Task: estimate the r²SCAN+rVV10 result for the (001) surface of barium bismuth oxide Ba6Bi3O2 (I4/mmm) (Ba-terminated, with Bi beneath).
Answer: directionally averaged tensile surface stress 0.2 N/m

Q: What does r2SCAN meta-GGA give for the (101) surface of ScSn2 intermetallic (I41/amd) (Sc-terminated, with Sn, Sn, Sc and Sn beneath)?
A: The directionally averaged tensile surface stress is 1.7 N/m.

Task: estimate the r²SCAN+rVV10 result for the (100) surface of In2AlAs3 (I-4m2) (ending in In2AlAs3 over In2AlAs3).
Answer: directionally averaged tensile surface stress 0.6 N/m

Task: estimate the r2SCAN meta-GGA result for the (001) surface of Gd3CoNi intermetallic (C2/m) (Gd-terminated, with Gd and Co beneath).
Answer: directionally averaged tensile surface stress 0.4 N/m

Q: What does r²SCAN+rVV10 give for the (10-1) Sr2AlGeP surface (P21/m) (Ge-terminated, with Sr beneath)?
A: The directionally averaged tensile surface stress is -1.1 N/m.

Task: estimate the r2SCAN meta-GGA result for the (121) surface of yttrium copper germanide Y3Cu4Ge4 (Immm) (Cu-terminated, with Ge beneath).
Answer: directionally averaged tensile surface stress 1.1 N/m

Task: estimate the r2SCAN meta-GGA result for the (211) surface of Y12Ni6Sn (Im-3) (ending in Y over half a plane of Y and Ni).
Answer: directionally averaged tensile surface stress 0.8 N/m

Q: What does r²SCAN+rVV10 give for the (100) surface of indium gallium chloride InGa2Cl7 (Pna21) (Cl-terminated, with Cl, Cl and InGa beneath)?
A: The directionally averaged tensile surface stress is -0.1 N/m.

Q: What does r2SCAN meta-GGA give for the (010) surface of ScPtZn2 (Pmmn) (ending in half a plane of ScPt over Zn)?
A: The directionally averaged tensile surface stress is 1.2 N/m.

Task: estimate the r2SCAN meta-GGA result for the (101) surface of Pt3Ge (I4/mcm) (ending in Pt over PtGe).
Answer: directionally averaged tensile surface stress 4.8 N/m

Task: estimate the r2SCAN meta-GGA result for the (010) surface of silver indium tungstate (AgInW2O8) (P2/c) (terminated by 4 O, with AgIn beneath).
Answer: directionally averaged tensile surface stress 1.2 N/m

Task: estimate the r2SCAN meta-GGA result for the (11-20) surface of Zr3Pd4 intermetallic (R-3) (terminated by a half layer of Pd, with Zr beneath).
Answer: directionally averaged tensile surface stress 1.4 N/m